Relaxed structures from a DFT study of a free-standing 0.73 nm thick (100) film of PtAl (P213); 6 atomic layers, both faces Al/Pt-terminated and cut 0.92 Å above the next Al/Pt layer, with 4.2 Cl atoms/nm² adsorbed in an ordered layer on the top face

They can include metastable forms, forms that only their symmetry keeps from distorting, and reference structures, such as a clean host or a free molecule. Many lattices were held, and may come from another functional.

A film (6 Al, 1 Cl and 6 Pt atoms), relaxed in PBEsol:
13
Lattice="4.8774 0 0 0 4.8774 0 0 0 20.8" pbc="T T F"
Al 0.819 1.606 7.549
Pt 1.704 4.009 7.598
Al 4.158 3.97 8.259
Pt 3.249 1.518 8.367
Al 1.713 3.068 9.885
Pt 0.729 0.683 9.96
Pt 4.153 3.074 10.745
Al 3.184 0.652 10.778
Pt 1.656 4.004 12.216
Al 0.725 1.549 12.59
Pt 3.197 1.642 13.122
Al 4.091 4.102 13.094
Cl 1.469 1.644 14.893

A film (6 Al, 1 Cl and 6 Pt atoms), relaxed in PBEsol:
13
Lattice="4.8774 0 0 0 4.8774 0 0 0 20.8" pbc="T T F"
Al 0.913 1.912 7.523
Pt 1.798 4.294 7.572
Al 4.242 4.247 8.234
Pt 3.346 1.816 8.353
Pt 0.837 0.934 9.886
Al 1.834 3.347 9.887
Al 3.298 0.91 10.761
Pt 4.284 3.39 10.753
Pt 1.778 4.25 12.246
Al 0.897 1.795 12.349
Pt 3.324 1.871 13.037
Al 4.209 4.397 13.249
Cl 4.15 3.237 15.142

A film (6 Al, 1 Cl and 6 Pt atoms), relaxed in r2SCAN:
13
Lattice="4.8774 0 0 0 4.8774 0 0 0 20.8" pbc="T T F"
Al 0.909 1.9 7.517
Pt 1.788 4.276 7.54
Al 4.239 4.247 8.229
Pt 3.348 1.808 8.337
Pt 0.849 0.939 9.886
Al 1.832 3.356 9.873
Pt 4.274 3.395 10.739
Al 3.299 0.907 10.762
Al 0.892 1.78 12.343
Pt 1.773 4.232 12.251
Pt 3.328 1.849 13.032
Al 4.208 4.379 13.277
Cl 4.172 3.331 15.204

A film (6 Al, 1 Cl and 6 Pt atoms), relaxed in PBEsol:
13
Lattice="4.8774 0 0 0 4.8774 0 0 0 20.8" pbc="T T F"
Al 0.734 1.807 7.616
Pt 1.623 4.207 7.66
Al 4.07 4.154 8.314
Pt 3.166 1.714 8.438
Pt 0.654 0.84 10.007
Al 1.636 3.257 9.957
Pt 4.078 3.278 10.819
Al 3.113 0.815 10.852
Pt 1.603 4.188 12.355
Al 0.734 1.749 12.454
Pt 3.169 1.881 13.158
Al 4.057 4.249 13.307
Cl 3.836 0.602 15.205

A film (6 Al, 1 Cl and 6 Pt atoms), relaxed in r2SCAN:
13
Lattice="4.8774 0 0 0 4.8774 0 0 0 20.8" pbc="T T F"
Al 0.707 1.81 7.61
Pt 1.591 4.199 7.63
Al 4.048 4.166 8.315
Pt 3.149 1.719 8.421
Al 1.634 3.283 9.943
Pt 0.663 0.865 10.002
Pt 4.074 3.299 10.815
Al 3.117 0.831 10.853
Al 0.741 1.758 12.442
Pt 1.605 4.197 12.364
Pt 3.181 1.862 13.163
Al 4.065 4.245 13.328
Cl 3.897 0.508 15.257
